Co$_3$Ni$_2$Si$_{10}$ (C2/m) (under biaxial strain of -2.4% in the (001) plane) was studied in GFN1-xTB (tight binding), where its energy relative to the unstrained cell equals 6.872 meV/atom and its mean in-plane stress, positive in tension equals -2.916 GPa.

AsCrP (C2/m) (shear strain of +3% between the [010] and [001] directions) was studied in SevenNet-l3i5 (machine-learned potential), where its energy relative to the unstrained cell equals 2.211 meV/atom and its shear stress equals 1.662 GPa.